Cs2CoBr2F2 (C2/m, No. 12) was studied in HSE06, where its calculated smallest direct gap equals 4.72 eV.

Within r²SCAN, Y4RuSn (C2/c) is found to have a ρλ along the worst axis of 53.5 ×10⁻¹⁶ Ω m² and a current spin polarisation P of -7 %.

Ti6Co2Zn (Immm) was studied in r²SCAN, where its g(E_F) equals 0.83 per eV per atom.

Within r²SCAN, NaLiScF5 (C2/c) is found to have a principal EFG component V_zz at the Na site of 1.53 ×10²¹ V/m², a Na-site field-gradient asymmetry parameter of 0.49, an absolute value of eQV_zz/h at the sodium nucleus of 3.85 MHz, a position of the highest-frequency peak in the sodium NQR spectrum of 2.00 MHz, a principal EFG component V_zz at the Li site of 0.056 ×10²¹ V/m² and a Li-site field-gradient asymmetry parameter of 0.36.

Within r2SCAN shifted to the HSE06 gap+SOC, SrCa2Bi2 (P-3m1, No. 164) is found to have a calculated absorption onset energy minus bandgap of 0.30 eV, a direct optical absorption onset E_onset at 10 μm⁻¹ of 1.81 eV, a direct optical absorption coefficient α at λ = 589 nm of 28 per μm and a photovoltaic efficiency limit of a 0.5 μm film from direct optical transitions of 26.3 %.

ThPaNi2As2 (P-3m1, No. 164) was studied in r²SCAN, where its partial DOS of As 4p states at E_F per eV and As atom equals 0.078.

BiTeO4 (Cc, No. 9) was studied in r2SCAN shifted to the HSE06 gap, where its n_∞ equals 2.24, its electronic dielectric constant equals 5.01, its refractive index at 589 nm equals 2.32, its double refraction at long wavelengths equals 0.093, its birefringence at 589 nm equals 0.109 and its ν_d equals 22.

Within r²SCAN, Bi4FeS7 (C2/m, No. 12) is found to have a valence-band separation E_v1 − E_v2 within the VBM spin channel of 0.62 eV.

Ca5MgCu2 (Immm, No. 71) was studied in r²SCAN, where its modulus of rigidity (G) equals 10.4 GPa, its Young's modulus E equals 27.4 GPa, its negative ratio of transverse to axial strain equals 0.32, its D_calc equals 2.35 g/cm3, its K equals 25.0 GPa and its universal anisotropy factor A_U equals 1.2.

Bi2SbSe4 (C2/m, No. 12) was studied in r2SCAN+rVV10, where its g(E_F) equals 0.28 per eV per atom.

Within r2SCAN shifted to the HSE06 gap, ZnMn3Cr8S16 (R3m, No. 160) is found to have a n_∞ of 2.78, an electronic dielectric constant of 7.71, a refractive index at 589 nm of 3.12, a double refraction at long wavelengths of 0.000, a birefringence at 589 nm of 0.002 and a direct optical absorption onset E_onset at 1 μm⁻¹ of 2.39 eV.

Within r²SCAN, FeCoRhPt (I-4m2, No. 119) is found to have an average Bader volume of Fe of 9.9 Å³, an average Bader volume of Co of 10.4 Å³, an average Bader volume of Rh of 15.3 Å³ and an average Bader volume of Pt of 17.8 Å³.